Simulation summary

At the DFT (r2SCAN) level, Th$_2$Au$_2$In [#127] shows a bulk modulus K of 103 GPa.
According to DFT (r2SCAN), Mg$_3$W$_2$O$_{10}$ [#60] has an average volume per atom of 11.2 Å^3/atom.
At the DFT (r2SCAN) level, CaAl$_3$SiN$_5$ [#4] shows a shear modulus of 106 GPa and a Young's modulus of elasticity of 268 GPa.
At the optB86b-vdW level, NbBr2 [I4/m] (remark: the magnetic order is undecided) shows a magnetization M of 0.11 Bohr magnetons per atom.
According to DFT (r2SCAN), ThV2Si2N [P4/mmm] has a bulk modulus K of 157 GPa.
According to DFT (PBEsol), the (001) facet of Ta$_{15}$C$_{13}$ [#71] has a work function φ of 3.42 eV.
At the HSE06+D3 level, GaSeBr [#160] shows a computed direct gap E$_g$^dir of 2.72 eV, a computed electronic band gap E$_g$ with SOC included of 2.53 eV, a volumetric mass density of 4.77 g/cm³ and a decomposition energy ΔE$_d$ (compound minus competing phases) of 14 meV atom⁻¹. In experiments on GaSeBr (phase not stated), the density is 3.96 g/cm³.
At the DFT (r2SCAN) level, the (01$\bar{1}$3) facet of SnTe$_2$ [#164] shows a work function φ of 5.32 eV.
At the r2SCAN+rVV10 level, Nb$_6$I$_{13}$F [#9] shows a volumetric mass density of 5.36 g/cm³, a decomposition energy ΔE$_d$ (compound minus competing phases) of 36 meV atom⁻¹ and a cohesive energy (E$_{coh}$) of 3.79 eV per atom.
According to hybrid DFT (HSE06), Cu$_{12}$Zn$_6$ZrGe$_5$Se$_{24}$ [#5] has an average volume per atom of 22.3 Å^3/atom.
According to BEEF-vdW, on RPBE's structures, the (100) surface of Ag2GaTe3 [Imm2] (slab: large) has a COOH adsorption energy (BEEF-vdW) of -0.27 eV, a HCOO adsorption energy (BEEF-vdW) of -0.48 eV and a BEEF-vdW adsorption energy difference (COOH minus HCOO) of 0.21 eV.
At the DFT (r2SCAN) level, Ta$_5$Ga$_2$Sn [#69] shows a magnetization M of 0.00 Bohr magnetons per atom.
According to DFT (LDA), a neutral N vacancy in Li$_8$Hf$_7$N$_{12}$ [#12] (nitrogen-rich environment) has a formation enthalpy of 3.62 eV.
According to r2SCAN+rVV10, Sr2Cd2As3 [C2/m] has an average volume per atom of 26.1 Å^3/atom.
According to DFT (r2SCAN), the (100) facet of TlAg$_{16}$Ga$_7$B$_8$O$_{32}$ [#1] has an E$_{surf}$ of 0.51 J/m^2.
At the DFT (r2SCAN) level, the (02$\bar{2}$1) facet of Sr$_{15}$SiO$_{16}$ [#160] shows an E$_{surf}$ of 0.57 J/m^2.
At the DFT (r2SCAN) level, NiAlSi [#156] shows a volumetric mass density of 4.57 g/cm³, a decomposition energy ΔE$_d$ (compound minus competing phases) of 25 meV atom⁻¹, a cohesive energy (E$_{coh}$) of 4.81 eV per atom and a density of states at the Fermi level of 0.31 per eV per atom.
At the DFT (r2SCAN) level, the (101) surface of MgCoGa2 [Pnma] (no spin) shows a work function φ of 3.44 eV.
At the r2SCAN+rVV10 level, K$_2$S$_{11}$ [#5] shows an average volume per atom of 26.5 Å^3/atom.
At the hybrid DFT (HSE06) level, K$_6$Ta$_4$O$_{13}$ [#123] shows a computed direct gap E$_g$^dir of 1.85 eV, a computed electronic band gap E$_g$ with SOC included of 1.17 eV, a volumetric mass density of 5.81 g/cm³ and a decomposition energy ΔE$_d$ (compound minus competing phases) of 73 meV atom⁻¹.
At the DFT (r2SCAN) level, Ti2TaC3 [Immm] shows a volumetric mass density of 8.26 g/cm³, a decomposition energy ΔE$_d$ (compound minus competing phases) of -4 meV atom⁻¹, a cohesive energy (E$_{coh}$) of 7.65 eV per atom and a density of states at the Fermi level of 0.25 per eV per atom.
At the hybrid DFT (HSE06) level, K2NaZn4InF12 [Imm2] shows a computed band gap of 4.83 eV.
According to DFT (r2SCAN), the (110) facet of Cu$_2$InBS$_4$ [#82] has an E$_{surf}$ of 0.86 J/m^2.
At the DFT (r2SCAN) level, Ba$_3$(O$_2$)$_4$ [#47] shows a shear modulus of 17 GPa and a Young's modulus of elasticity of 44 GPa.
According to r2SCANh, Cu4Mg8Al3GeSe16 [P-42m] has a computed band gap of 0.82 eV.
According to hybrid DFT (HSE06), SrTa$_2$O$_4$ [#57] has a ΔH$_f$ of -2.72 eV per atom.
According to DFT (r2SCAN), the (221) facet of ordered Ta$_{0.5}$Nb$_{0.5}$ [#131] has an E$_{surf}$ of 2.59 J/m^2.
According to r2SCAN+U, CaMg14CoO16 [Pmmm] has a maximum local moment m$_{max}$ of 2.55 μ_B, a spontaneous magnetization of 0.00 T and an energy by which FM order is favored over the best competing order of -36 meV per magnetic atom.
At the r2SCAN+rVV10 level, CsCrTe [#129] shows a maximum local moment m$_{max}$ of 4.03 μ_B, a spontaneous magnetization of 0.00 T and an energy by which FM order is favored over the best competing order of -245 meV per magnetic atom.
At the DFT (r2SCAN) level, Cu6GaGe [P-6m2] shows a bulk modulus K of 146 GPa.
According to r2SCAN+rVV10, Ba$_2$BiO [#140] has an average volume per atom of 32.7 Å^3/atom.
At the r2SCAN+rVV10 level, GeSi$_{11}$C$_{12}$ [#26] shows a volumetric mass density of 3.49 g/cm³, a decomposition energy ΔE$_d$ (compound minus competing phases) of 36 meV atom⁻¹ and a cohesive energy (E$_{coh}$) of 6.49 eV per atom.